First-principles data

[DFT (r2SCAN)] amorphous Al50Si35Zr15 oxynitride with 9% N (remark: a learned potential made the glass): dielectric constant κ (static) = 8.56
[DFT (r2SCAN)] amorphous Al50Mg36Si14 oxide (remark: a learned potential made the glass): formation energy per atom = -3.014 eV atom⁻¹
[r2SCAN+rVV10] amorphous Zn24.7In20.2O55.1 (remark: a learned potential made the glass): dens. = 6.195 g/cm3, tensile modulus = 97.4 GPa, mean number of nearest neighbours around a cation = 4.77, mean bond length = 2.073 Å, formation energy per atom = -1.64 eV atom⁻¹
[r2SCAN+D3] amorphous GeSiAsSe (atomic ratio Ge:Si:As:Se = 18:13:27:42) (remark: a learned potential made the glass): formation energy per atom = -0.127 eV atom⁻¹
[r2SCAN with HSE06's shift] amorphous GeSbTeS (atomic ratio Ge:Sb:Te:S = 34:9:36:21) (remark: a learned potential made the glass): refractive index n at λ = 1550 nm = 4.003
[DFT (r2SCAN)] amorphous Al27.3Y6.6Si5.1O61 (remark: a learned potential made the glass): calculated E_gap (incl. tail states) = 4.37 eV
[r2SCAN with HSE06's shift] amorphous Zr–Si–O–N (24 at.% Zr, 10.8 at.% Si, 56.8 at.% O and 8.5 at.% N) (remark: a learned potential made the glass): calculated Tauc gap = 3.98 eV, refractive index n at λ = 633 nm = 2.061
[r2SCAN with HSE06's shift] amorphous Al–Si–O–N (28.6 at.% Al, 11.1 at.% Si, 50.6 at.% O and 9.6 at.% N) (remark: a learned potential made the glass): calculated Tauc gap = 5.28 eV, refractive index n at λ = 633 nm = 1.702
[r2SCAN with HSE06's shift] amorphous Hf49Al40Zn11 oxide (remark: a learned potential made the glass): calculated Tauc gap = 5.57 eV, refractive index n at λ = 633 nm = 1.934
[DFT (r2SCAN)] amorphous Si95H5 at 2.312 g/cm³ (remark: a learned potential made the glass): dielectric constant κ (static) = 16.6
[DFT (r2SCAN)] amorphous Ge37Sn13Te29Se21 (remark: a learned potential made the glass): dielectric constant κ (static) = 33.4
[r2SCAN+rVV10] amorphous Si22.7Al8.1Ca5.9O63.4 (remark: a learned potential made the glass): dens. = 2.594 g/cm3, tensile modulus = 80.3 GPa, mean number of nearest neighbours around a cation = 4.43, mean bond length = 1.844 Å, formation energy per atom = -3.10 eV atom⁻¹
[r2SCAN+rVV10] amorphous In33.5Sn5.4O61.1 (remark: a learned potential made the glass): dens. = 6.897 g/cm3, tensile modulus = 112 GPa, mean number of nearest neighbours around a cation = 5.78, mean bond length = 2.156 Å, formation energy per atom = -1.78 eV atom⁻¹
[r2SCAN with HSE06's shift] amorphous In39Ga26Sn26Al9 oxide (remark: a learned potential made the glass): refractive index n at λ = 633 nm = 2.030
[r2SCAN with HSE06's shift] amorphous Al53B28Na14Ge5 oxide (remark: a learned potential made the glass): calculated Tauc gap = 5.64 eV, refractive index n at λ = 633 nm = 1.588
[r2SCAN with HSE06's shift] amorphous Ge28Se37Te35 (remark: a learned potential made the glass; this method failed a lab check: Tauc gap, between like materials): calculated Tauc gap = 0.954 eV
[DFT (r2SCAN)] amorphous FeCoZr (atomic ratio Fe:Co:Zr = 74:16:10) (remark: a learned potential made the glass): dens. = 7.703 g/cm3, ⟨CN⟩ = 12.7, mean bond length = 2.647 Å, formation energy per atom = 0.0487 eV atom⁻¹
[DFT (r2SCAN)] amorphous Al18.2Te18.2O63.6 (remark: a learned potential made the glass): dielectric constant κ (static) = 13.2
[r2SCAN+rVV10] amorphous Si28Sb9Te63 (remark: a learned potential made the glass): dens. = 4.631 g/cm3, tensile modulus = 17.9 GPa, ⟨CN⟩ = 2.69, mean bond length = 2.598 Å, formation energy per atom = 0.0149 eV atom⁻¹
[DFT (r2SCAN)] amorphous Al34.7Mg6.6O58.7 (remark: a learned potential made the glass): dielectric constant κ (static) = 8.59
[r2SCAN with HSE06's shift] amorphous Hf51Al27Zr17Si5 oxide (remark: a learned potential made the glass): calculated Tauc gap = 5.46 eV, refractive index n at λ = 633 nm = 1.996
[r2SCAN with HSE06's shift] amorphous Sn24Zn14.1O62 (remark: a learned potential made the glass): refractive index n at λ = 633 nm = 2.071
[r2SCAN+rVV10] amorphous SiSbTeSe (atomic ratio Si:Sb:Te:Se = 13:20:35:32) (remark: a learned potential made the glass): dens. = 4.877 g/cm3, tensile modulus = 17.4 GPa, ⟨CN⟩ = 2.53, mean bond length = 2.608 Å, formation energy per atom = -0.146 eV atom⁻¹
[r2SCAN+rVV10] amorphous Si58Al28Zr14 oxynitride with 7% N (remark: a learned potential made the glass): dens. = 2.906 g/cm3, tensile modulus = 86.3 GPa, mean number of nearest neighbours around a cation = 4.31, mean bond length = 1.770 Å, formation energy per atom = -2.93 eV atom⁻¹